DFT results

When PbSnS<sub>2</sub> (Cm, #8) (ε<sub>biax</sub> = -4.5% in the (010) plane, all other strains zero) is calculated with DFT-PBEsol, the mean nearest-neighbour (NN) spacing is 2.762 Å, the shortest Sn–neighbor distance in the first coordination shell is 2.727 Å and the distance from tin to the furthest atom in its first coordination sphere is 2.824 Å.

When SnGe<sub>2</sub>Te<sub>3</sub> (Cm, #8) (-2% (100) biaxial strain) is calculated with DFT-PBE, the calculated E<sub>g</sub> (direct) is 0.267 eV.

When Be5ZnO6 (Cm) is calculated with SevenNet-0+D3(BJ) (machine-learned potential), the K<sub>0</sub> is 196 GPa.

We ran PBE+D3(BJ) on In4P3Cl3 (P-1) (+2% biaxial strain in the (001) plane, other dimensions held) and found that its mean nearest-neighbour (NN) spacing is 2.560 Å, its shortest Cl–neighbor distance in the first coordination shell is 2.634 Å and its distance from chlorine to the furthest atom in its first coordination sphere is 2.919 Å.

We ran PBE+U on Cr<sub>5</sub>Tl<sub>7</sub>O<sub>12</sub> (C2/m, #12) and found that its average volume per atom is 16 Å^3/atom.

When Al<sub>4</sub>As<sub>3</sub>Sb (Cm, #8) is calculated with PET-OMAD-S (machine-learned potential), the formation enthalpy is -0.3 eV per atom.

We ran SevenNet-0 (machine-learned potential) on AgIn (P-6m2, #187) ([11-20] axis strained uniaxially by +2%) and found that its ΔE vs. the undeformed cell is 0.066 meV per atom and its uniaxial stress σ (positive in tension) is 0.043 GPa.

When NiZr (Pm-3m) is calculated with DFT-PBEsol, the K<sub>0</sub> is 152 GPa.

We ran DFT-PBE on Hf2NbNiSi4 (Pm) and found that its average nearest-neighbor distance at the 8-coordinate Nb site is 2.680 Å.

We ran GW (G₀W₀@PBE) on HgF<sub>2</sub> (P4<sub>2</sub>/mnm, #136) and found that its calculated E<sub>g</sub> is 3.3 eV.

When SnSi2O6 (C2) (+1.2% biaxial strain in the (010) plane) is calculated with HSEsol, the calculated E<sub>g</sub> is 5.0 eV.

When Ba<sub>2</sub>YTaF<sub>12</sub> (C222, #21) is calculated with DFT-PBEsol, the formation enthalpy is -3.7 eV per atom.